Zr6RuInSi (P-6)
functional: PET-MAD-S 1.6 (machine-learned potential)
B_0: 98 GPa